Simulation summary

Calculations on MgMn [Pm-3m] (on the lattice of LiMg) with WC yield a net moment of 1.90 μB per atom.
Calculations on eta-Mo3Ni3C with PBE yield a net moment of 0.00 μB per atom.